Fe₆Ge₂B (P6̄2m) | r2SCAN meta-GGA | plasma frequency: 3.19 eV | root-mean-square Fermi velocity: 2.82 ×10⁵ m/s | λ × ρ0: 20.0 ×10⁻¹⁶ Ω m² | minimum unscreened plasma frequency: 2.94 eV | max. plasma freq.: 3.30 eV | ρλ product along the best axis: 19.9 ×10⁻¹⁶ Ω m²
Ba₃PdSn₃ (C2/m) | r2SCAN meta-GGA | plasma frequency: 1.86 eV | root-mean-square Fermi velocity: 4.32 ×10⁵ m/s | λ × ρ0: 62.2 ×10⁻¹⁶ Ω m² | minimum unscreened plasma frequency: 0.96 eV | max. plasma freq.: 2.82 eV | ρλ product along the best axis: 27.3 ×10⁻¹⁶ Ω m²
Zr3PN6 (Cmc21) | r2SCAN meta-GGA | plasma frequency: 2.44 eV | root-mean-square Fermi velocity: 4.93 ×10⁵ m/s | λ × ρ0: 43.7 ×10⁻¹⁶ Ω m² | minimum unscreened plasma frequency: 0.52 eV | max. plasma freq.: 4.17 eV | ρλ product along the best axis: 15.6 ×10⁻¹⁶ Ω m²
Na₄PaO₅ (I4/m) | r2SCAN meta-GGA | plasma frequency: 1.08 eV | root-mean-square Fermi velocity: 1.01 ×10⁵ m/s | λ × ρ0: 47.7 ×10⁻¹⁶ Ω m² | degree of transport spin polarisation: -100 %
CuPt₄S₈ (R3̄m) | r2SCAN meta-GGA | plasma frequency: 2.62 eV | root-mean-square Fermi velocity: 5.21 ×10⁵ m/s | λ × ρ0: 41.4 ×10⁻¹⁶ Ω m² | minimum unscreened plasma frequency: 1.89 eV | max. plasma freq.: 2.92 eV | ρλ product along the best axis: 33.6 ×10⁻¹⁶ Ω m²
In₆IrCl₁₀ (P1̄) | r2SCAN+rVV10 | plasma frequency: 1.05 eV | root-mean-square Fermi velocity: 2.88 ×10⁵ m/s | λ × ρ0: 128 ×10⁻¹⁶ Ω m² | minimum unscreened plasma frequency: 0.07 eV | max. plasma freq.: 1.81 eV | ρλ product along the best axis: 43.2 ×10⁻¹⁶ Ω m²
Ni₁₄PdPt (Amm2) | r2SCAN meta-GGA | plasma frequency: 5.53 eV | root-mean-square Fermi velocity: 3.89 ×10⁵ m/s | λ × ρ0: 8.11 ×10⁻¹⁶ Ω m² | minimum unscreened plasma frequency: 4.83 eV | max. plasma freq.: 5.93 eV | ρλ product along the best axis: 6.96 ×10⁻¹⁶ Ω m²
LuOs2Si2 (I4/mmm) | r2SCAN meta-GGA | plasma frequency: 4.76 eV | root-mean-square Fermi velocity: 5.22 ×10⁵ m/s | λ × ρ0: 11.8 ×10⁻¹⁶ Ω m² | minimum unscreened plasma frequency: 4.49 eV | max. plasma freq.: 5.26 eV | ρλ product along the best axis: 9.60 ×10⁻¹⁶ Ω m²